Simulation summary

Within B2GP-PLYP-D3(BJ)//ωB97X-D3(BJ), gaseous BF(OH2) (name: aquafluoroboron) (remark: not checked against measurements; the neutral has a lower form; this method's vertical and adiabatic electronic energies are in an impossible order, so at least one is poor) is found to have an EA_ad (anion is a loosely bound fragment complex) of 2.47 eV.
sulfur diffusion along the (10-12)[1-210] symmetric tilt grain boundary in hexagonal close-packed ruthenium was studied in RPBE (remark: the same calculation in r2SCAN missed its lab check), where its migration energy of the S–vacancy pair on Ru sites along [1-210] equals 1.70 eV, its migration energy of the S–vacancy pair on Ru sites along [10-1-1] equals 2.30 eV, its barrier to sulfur migration by an interstitial or interstitialcy mechanism along [1-210] equals 0.93 eV and its barrier to sulfur migration by an interstitial or interstitialcy mechanism along [10-1-1] equals 3.11 eV.
Within r2SCAN meta-GGA, an O atom (bonded to 3 In; 3.78 Å from the defect) at an O vacancy (charge +2; the missing O was bonded to 3 In and 1 Zn; nearest metals In at 2.0 Å, Zn at 2.3 Å, In at 2.4 Å, In at 2.7 Å and In at 3.5 Å) in amorphous In-Zn oxide (In:Zn = 1:3) (remark: such values missed their lab check; a learned potential made the glass; includes a lasting rearrangement of the glass; the sign means little, as η is near 1) is found to have a ¹⁷O quadrupolar coupling constant C_Q of 3.30 MHz and an electric field gradient asymmetry parameter of 0.91.
H_i close to the Si(001)–HfO₂ boundary (0.7 Å into the amorphous HfO2 from interface 1, the upper (001) face of Si against HfO2, bonded to 1 O at charge +1, bonded to 1 Hf + 1 Si at charge -1, Fermi level at the VBM of Si, against H2 molecules) was studied in HISS (remark: one site in one model; not checked against measurements), where its E_f (q = -1) equals 1.97 eV.
Within HSE06 hybrid DFT, titanium-site gold (Au(Ti)) in rhombohedral TiBaO₃ is found to have an Au–O nearest-neighbour bond length for charge +1 of 1.99 Å, an Au dopant offset from the lattice site at q = +1 of 0.20 Å, an Au–O nearest-neighbour bond length for charge -1 of 2.00 Å, an Au dopant offset from the lattice site at q = -1 of 0.17 Å, an Au–O nearest-neighbour bond length for charge -2 of 2.14 Å and an Au dopant offset from the lattice site at q = -2 of 0.12 Å.
α-PbO2-type TiO2 with 4 V for Ti and 1 Ti vacancy in 16 formula units (lowest arrangement found, stress-free) was studied in GGA-PBEsol (remark: the same calculation in r2SCAN+rVV10 missed its lab check; these methods wrongly put other TiO2 phases below rutile; the α-PbO2-type cell's phonons weren't tested), where its E_rel (rutile reference) equals -19.6 meV per formula unit.
The reaction O-Mn(iPr-amd)* + N2H4 → O-Mn(NHNH2)* + HiPr-amd (co-reactant's ligand exchange; following O-H* + Mn(iPr-amd)2 → O-Mn(iPr-amd)* + HiPr-amd; the grafted Mn is bonded to one O and one OH of the surface; iPr-amd = N,N'-diisopropylacetamidinato) on α-cristobalite SiO2(101) with 4.9 single silanols per nm² (1.63 nm² cell) was studied in ωB97M-V//r2SCAN+rVV10 (remark: r2SCAN+rVV10 missed its lab check on barriers; a barrierless path may exist; a lower path may exist), where its barrier height referenced to the adsorbed state equals 0.87 eV, its transition state energy with respect to the isolated reactants equals -0.26 eV, its Eb,rev referenced to the adsorbed products equals 0.19 eV and its overall energy barrier including desorption (largest rise from any state to a later one) equals 2.00 eV.
SiH₂Cl₂* dissociation into SiHCl₂* and H* on Si-terminated CoSi₂(111) with 5.4 preadsorbed Co atoms per nm² (1.12 nm² cell) was studied in RPBE//rev-vdW-DF2 (remark: not checked against measurements; an adsorbed state may be short-lived; it may split as it lands), where its reaction energy with each species adsorbed separately equals -0.05 eV.
Within r2SCAN meta-GGA, I bound to the Ti vacancy in TiSi₂ (space group #63) (I next to 10 Si and 3 Ti, one Si atom moved from its own site to a site of Ti) (remark: not checked against measurements; the lowest interstitial has a host atom off its site, which may take a high barrier to reach; the small cell strains the interstitial, raising its energy) is found to have a binding energy of interstitial iodine to the vacancy excluding ZPE (positive for attraction) of 3.16 eV and a binding energy Eb between the vacancy and the I interstitial (zero-point vibrations included, positive if binding is favourable) of 3.16 eV.
Within r2SCAN with a full core hole, an O atom (of a hydroxyl; neighbours Ga at 1.96 Å (which has 5 O), Ga at 2.09 Å (5 O), In at 2.19 Å (6 O); H at 0.989 Å; 0.99 Å from the defect) at interstitial H (charge +1; as a hydroxyl; nearest metals Ga at 2.6 Å, Ga at 2.6 Å, In at 2.7 Å, Zn at 2.8 Å and Ga at 2.8 Å) in amorphous 2:3:1 indium-gallium-zinc oxide (1 eV broadening, energy scale calibrated to ZnO's measured peak) (remark: such values missed their lab check; a learned potential made the glass; includes a lasting rearrangement of the glass) is found to have an oxygen K-edge XAS onset (0.25 Mb cross-section threshold) of 533.98 eV, a normalized first moment of the O K-edge XAS spectrum over 528–548 eV of 540.13 eV, an O K-edge XAS peak position (1st of 3 peaks) of 535.5 eV, an O K-edge absorption peak energy (2nd of 3 peaks) of 537.8 eV and an energy of the 3rd of 3 peaks in the O K-edge XAS spectrum of 541.4 eV.
Within r2SCAN meta-GGA, molybdenum-site vanadium in Mo₃Si (space group #223) is found to have a V Bader charge of 0.87 e, a magnetic moment on the V atom of 0 Bohr magnetons, a trace of the relaxation volume tensor of -2.5 Å³, a minimum V-Mo distance of 2.39 Å and a minimum V-Si distance of 2.70 Å.
gaseous ScCl2(OiPr) (name: dichloro(isopropoxo)scandium) was studied in binary-encounter-Bethe (BEB) theory on G0W0 levels//ωB97X-D3(BJ) (remark: not checked against measurements), where its maximum total electron-impact ionization cross section equals 20.6 Å² and its energy of the electron-impact ionisation cross-section maximum equals 74 eV.
A defect pair of indium-site gallium and indium-site gallium (Ga(In)–Ga(In)) in c-In₂O₃ (charge +1, spin 1/2, on the In site with 6 O at a mean 2.18 Å and the In site with 6 O at a mean 2.19 Å, about C1 symmetry, nucleus: Ga with 6 O at 1.97 to 2.09 Å, part of the defect, 2.08 Å from the atom with the most spin) was studied in r2SCAN on HSE06 geometries (remark: the isotropic part lacks core polarization; in a test radical the isotropic part was over 25% off the all-electron value), where its isotropic hyperfine parameter a(⁶⁹Ga) equals -52.8 MHz and its ⁶⁹Ga anisotropic hyperfine parameter b (A∥ = a + 2b) equals 0.76 MHz.
Germanium-site platinum (Pt(Ge)) in rutile GeO₂ (net spin 1 μB at charge +1 and 0 μB at charge 0) was studied in r2SCAN meta-GGA (remark: such energies were too low in their lab check), where its vertical photoluminescence energy for electron capture at charge +1 equals 1.86 eV and its vertical excitation energy from the VBM to the defect level, initial charge state +1 equals 0.65 eV.
Within HSE06 hybrid DFT, F on C's site next to Sc on Si's site in 4H-SiC (space group P63mc) (4H polytype, charge -1, spin 1/2, on the hexagonal site of Si and the quasi-cubic site of C, about Cs symmetry, nucleus: Sc with 1 F at 2.02 Å and 3 C at 2.13 to 2.17 Å, part of the defect and with the most spin) (remark: transition-metal guests' couplings missed their lab check) is found to have an A(⁴⁵Sc) principal value of smallest magnitude of 6.42 MHz, a scandium-45 principal hyperfine parameter of second-largest magnitude of -17.7 MHz, a scandium-45 principal hyperfine parameter of greatest magnitude of 66.9 MHz and a ⁴⁵Sc contact hyperfine coupling due to core spin polarization of -24.6 MHz.
Within harmonic transition-state theory on RPBE//rev-vdW-DF2, the reaction Ni(tmeda)(C2H5)Cl* → Ni(tmeda)Cl* + C2H5* on Al-terminated Ni2Al3(10-11) (tmeda: tetramethylethylenediamine) (remark: a bond is so stretched that an adsorbate may be little more than its pieces; a pose with a barely broken bond is lower) is found to have a log10 kf(200 °C) in s⁻¹ of 9.6, a log10 kf(300 °C) in s⁻¹ of 10.1 and a log10 kf(400 °C) in s⁻¹ of 10.6.
gaseous Zr(SiH3)(NMe2)3 (name: tris(dimethylamido)(silyl)zirconium) was studied in binary-encounter-Bethe (BEB) theory on Hartree-Fock orbitals with an ωB97M-V threshold (remark: not checked against measurements), where its total EI cross section (70 eV) equals 31.7 Å², its total EI cross section (100 eV) equals 30.7 Å², its total EI cross section (200 eV) equals 24.2 Å², its total EI cross section (500 eV) equals 14.1 Å² and its total EI cross section (1000 eV) equals 8.54 Å².
an In vacancy near the interface of HfO2 on In-terminated InAs(001) (6.7 Å into the InAs from interface 2, the lower cation-terminated (001) face of InAs against HfO2, at a site bonded to 4 As) was studied in HSE06 hybrid DFT (remark: one site in one model), where its net spin moment of the cell at charge -2 equals 1 Bohr magnetons, its nearest As–As spacing across the vacancy for q = -2 equals 3.64 Å and its largest Hirshfeld atomic magnetic moment, on As, in charge state -2 equals 0.58 Bohr magnetons.
Within optB88-vdW//rev-vdW-DF2, the reaction cyclo[CCHCHCHCH]* → cyclo[CCCHCHCH]* + H* on Al/Cu-terminated θ-CuAl₂(101) (remark: the same calculation in rev-vdW-DF2 missed its lab check) is found to have an activation barrier relative to the adsorbed reactant of 1.40 eV.
Within ωB97M-V//r2SCAN+rVV10, the ligand transfer F* + AlCl3 → Cl* + AlFCl2, which hands Cl to the added Zr atom (originally bonded to 6 F) on β-ZrF₄(100) with one ZrF₄ adunit (1.54 nm² cell) (remark: not checked against measurements) is found to have an adsorption energy E_ads prior to reaction, with negative values for exothermic adsorption of -1.97 eV, a ΔEr from isolated reactants to desorbed products of 0.09 eV, a reaction energy from the separated reactants to the adsorbed products, before desorption of -1.25 eV and an E_des of the gaseous product of 1.33 eV.
Within HISS, Cu interstitial near the amorphous HfO₂/amorphous In₃GaZn₂O₈ interface (0.5 Å into the amorphous In3GaZn2O8 from interface 2, bonded to 4 O + 1 Zn at charge +3, bonded to 2 O + 1 Zn at charge +1) (remark: one site in one model; the glass itself may hold the carrier; includes a wider rearrangement of the stack) is found to have an ε(+2/+1) − E_VBM, a-In₃GaZn₂O₈ of 2.74 eV.
Within r2SCAN meta-GGA, an In atom (bonded to 5 O; to 6 O without the defect; 2.10 Å from the defect) at an O vacancy with one H 3.1 Å away (charge -1; as H on metal; the missing O was bonded to 3 In; the metals nearest to the vacant site are In at 1.5 Å, In at 2.1 Å, In at 2.4 Å, Zn at 2.4 Å and In at 3.6 Å) in indium zinc oxide (amorphous, 2 In per 1 Zn) (remark: not checked against measurements; a learned potential made the glass; it may ionize in a larger cell; metals trap two of the electrons, and in HSE06 such forms are almost never as stable as charge +1; includes a lasting rearrangement of the glass; without the cell's charged background, about 0.2 eV higher per unit of positive charge; with the core hole its sign may differ) is found to have an initial-state In 1s core-level binding energy shift relative to the In average in the defect-free film of 0.28 eV and an initial-state ΔBE(In 1s) vs. the same atom without the defect of 0.41 eV.
One impact of a neutral 25 eV Ne atom on monolayer MoS₂ (incident along the normal, on a line that passes 1.44 Å from S at the top and 1.89 Å from S at the top, slab at 0 K) was studied in r2SCAN molecular dynamics (remark: one trajectory, not a mean), where its final Ek(remaining atoms) at t = 433 fs equals 10.15 eV, its end-of-run PE gain (after 433 fs) equals 9.73 eV and its energy lost to the surrounding solid (modeled as damping) by the end of the simulation at 433 fs equals 2.09 eV.
Within HSE06 hybrid DFT, a defect pair of gallium-site manganese and nitrogen-site arsenic (Mn(Ga)–As(N)) in wurtzite GaN (space group #186) (in its lowest form at each charge) (remark: not checked against measurements) is found to have a lowest principal value of the force dipole tensor at defect charge q = 0 (positive when it dilates the crystal) of 13.0 eV, a median of the three elastic dipole tensor eigenvalues for the defect with charge 0 (positive when the crystal tends to expand) of 25.1 eV and a highest principal component of the elastic dipole tensor, P_max (charge state 0, positive for expansion of the host) of 25.1 eV.